DFT results

Crystal & Space group & System & Functional & Result \\
\hline
AuPPd5 & P4/mmm & - & DFT-r2SCAN & elastic constant C33 251.3 GPa; elastic constant C44 40.71 GPa; Poisson's ratio (Hill average) 0.373; longitudinal speed of sound in a polycrystal 4.541 km/s; transverse speed of sound in a polycrystal 2.041 km/s; elastic Debye temperature 275.6 K \\
Nb2GeAs3 & P-4m2 & - & DFT-HSE06 & elastic constant C33 301.7 GPa; elastic constant C44 79.60 GPa; Poisson's ratio (Hill average) 0.298; longitudinal speed of sound in a polycrystal 5.608 km/s; transverse speed of sound in a polycrystal 3.010 km/s; elastic Debye temperature 388.7 K \\
ordered Sn0.5Ge0.5S2 & P-42c & - & DFT-r2SCAN & elastic constant C33 44.07 GPa; elastic constant C44 25.08 GPa; Poisson's ratio (Hill average) 0.300; longitudinal speed of sound in a polycrystal 3.642 km/s; transverse speed of sound in a polycrystal 1.946 km/s; elastic Debye temperature 220.1 K \\
AlHfTi & P63/mmc & - & DFT-PBEsol & elastic constant C33 244.5 GPa; elastic constant C44 58.04 GPa; Poisson's ratio (Hill average) 0.294; longitudinal speed of sound in a polycrystal 4.987 km/s; transverse speed of sound in a polycrystal 2.696 km/s; elastic Debye temperature 342.9 K \\
PtSe2TaTe2 & P-3m1 & - & vdW-DF-C09 & elastic constant C33 46.74 GPa; elastic constant C44 30.71 GPa; Poisson's ratio (Hill average) 0.249 \\
Al3Ti4 & P6/mmm & - & DFT-PBEsol & elastic constant C33 235.8 GPa; elastic constant C44 90.39 GPa; Poisson's ratio (Hill average) 0.185; longitudinal speed of sound in a polycrystal 7.885 km/s; transverse speed of sound in a polycrystal 4.903 km/s; elastic Debye temperature 639.9 K \\
Ni3Ta4 & P6/mmm & - & DFT-PBEsol & elastic constant C33 455.3 GPa; elastic constant C44 95.13 GPa; Poisson's ratio (Hill average) 0.269; longitudinal speed of sound in a polycrystal 5.164 km/s; transverse speed of sound in a polycrystal 2.905 km/s; elastic Debye temperature 396.0 K \\
N2SeTi2 & P-3m1 & on the lattice of Ti2N2S & DFT-HSE06 & elastic constant C33 365.3 GPa; elastic constant C44 136.5 GPa; Poisson's ratio (Hill average) 0.296; longitudinal speed of sound in a polycrystal 7.999 km/s; transverse speed of sound in a polycrystal 4.305 km/s; elastic Debye temperature 626.3 K \\
AlHPRb & P63mc & - & DFT-r2SCAN & elastic constant C33 60.53 GPa; elastic constant C44 26.23 GPa; Poisson's ratio (Hill average) 0.232; longitudinal speed of sound in a polycrystal 5.347 km/s; transverse speed of sound in a polycrystal 3.157 km/s; elastic Debye temperature 373.2 K \\
HfSe6SnZr & P3m1 & - & rev-vdW-DF2 & elastic constant C33 36.27 GPa; elastic constant C44 9.71 GPa; Poisson's ratio (Hill average) 0.235 \\
Al10Co2NbTaTi2 & I4/mmm & - & DFT-r2SCAN & elastic constant C33 246.6 GPa; elastic constant C44 107.1 GPa; Poisson's ratio (Hill average) 0.236; longitudinal speed of sound in a polycrystal 7.002 km/s; transverse speed of sound in a polycrystal 4.115 km/s; elastic Debye temperature 551.5 K \\
Ge2LaRu2Sr & P4mm & - & HISS & elastic constant C33 32.89 GPa; elastic constant C44 27.68 GPa; Poisson's ratio (Hill average) 0.199; longitudinal speed of sound in a polycrystal 3.824 km/s; transverse speed of sound in a polycrystal 2.343 km/s; elastic Debye temperature 271.3 K \\
Nb3Ru4Zn & R-3m & - & DFT-r2SCAN & elastic constant C33 379.0 GPa; elastic constant C44 95.01 GPa; Poisson's ratio (Hill average) 0.322; longitudinal speed of sound in a polycrystal 6.042 km/s; transverse speed of sound in a polycrystal 3.097 km/s; elastic Debye temperature 417.6 K \\
Ag3GeLa3Si2 & P-62m & on the lattice of Gd3Ag3Si2Ge & DFT-r2SCAN & elastic constant C33 189.2 GPa; elastic constant C44 75.57 GPa; Poisson's ratio (Hill average) 0.325; longitudinal speed of sound in a polycrystal 4.820 km/s; transverse speed of sound in a polycrystal 2.456 km/s; elastic Debye temperature 298.4 K \\
PbNi2Br6 & P-31m & - & DFT (LDA) & elastic constant C33 31.32 GPa; elastic constant C44 1.62 GPa; Poisson's ratio (Hill average) 0.378 \\
Hf2Zr2C3O & R-3m & at 15 GPa & DFT-PBEsol & elastic constant C33 476.0 GPa; elastic constant C44 211.5 GPa; Poisson's ratio (Hill average) 0.237; longitudinal speed of sound in a polycrystal 7.169 km/s; transverse speed of sound in a polycrystal 4.207 km/s; elastic Debye temperature 613.0 K \\
Ag4LiZn4 & I4/mmm & - & DFT-r2SCAN & elastic constant C33 118.0 GPa; elastic constant C44 51.83 GPa; Poisson's ratio (Hill average) 0.358; longitudinal speed of sound in a polycrystal 3.895 km/s; transverse speed of sound in a polycrystal 1.833 km/s; elastic Debye temperature 247.2 K \\
AgCuNi2Sn4 & P-3m1 & - & DFT-PBEsol & elastic constant C33 162.2 GPa; elastic constant C44 62.25 GPa; Poisson's ratio (Hill average) 0.332; longitudinal speed of sound in a polycrystal 4.255 km/s; transverse speed of sound in a polycrystal 2.134 km/s; elastic Debye temperature 270.1 K \\
Ir5Pd & P4/mmm & on the lattice of Pt5Pd & DFT-PBEsol & elastic constant C33 400.3 GPa; elastic constant C44 166.3 GPa; Poisson's ratio (Hill average) 0.247; longitudinal speed of sound in a polycrystal 4.815 km/s; transverse speed of sound in a polycrystal 2.791 km/s; elastic Debye temperature 374.5 K \\
BBr3 (boron(III) bromide) & P63/m & at 8 GPa & rev-vdW-DF2 & elastic constant C33 77.87 GPa; elastic constant C44 15.46 GPa; Poisson's ratio (Hill average) 0.290 \\
Cu3NbV2 & P4/mmm & on the lattice of V2NbIr3 & DFT-HSE06 & elastic constant C33 161.0 GPa; elastic constant C44 72.54 GPa; Poisson's ratio (Hill average) 0.360; longitudinal speed of sound in a polycrystal 4.928 km/s; transverse speed of sound in a polycrystal 2.302 km/s; elastic Debye temperature 319.1 K \\
Zr2AlO & P63/mmc & - & DFT-PBEsol & elastic constant C33 235.0 GPa; elastic constant C44 100.2 GPa; Poisson's ratio (Hill average) 0.276; longitudinal speed of sound in a polycrystal 6.532 km/s; transverse speed of sound in a polycrystal 3.635 km/s; elastic Debye temperature 481.1 K \\
C2SeSnZr4 & P-6m2 & - & DFT-PBEsol & elastic constant C33 273.9 GPa; elastic constant C44 114.7 GPa; Poisson's ratio (Hill average) 0.229; longitudinal speed of sound in a polycrystal 6.210 km/s; transverse speed of sound in a polycrystal 3.683 km/s; elastic Debye temperature 474.1 K \\
B2F2O3Sr & P31m & - & DFT-PBEsol & elastic constant C33 117.9 GPa; elastic constant C44 44.59 GPa; Poisson's ratio (Hill average) 0.203; longitudinal speed of sound in a polycrystal 6.522 km/s; transverse speed of sound in a polycrystal 3.979 km/s; elastic Debye temperature 610.8 K \\